Computed values

formula & space group & theory & remark & In₂Si₂O₇–Sc₂Si₂O₇ mixing energy (Fd-3m endmembers as reference) [meV atom⁻¹] \\
\hline
ScInSi₂O₇ & Imma, no. 74 & rSCAN & doubtful: the cell and its end members may not have kept one structure & 10.77 \\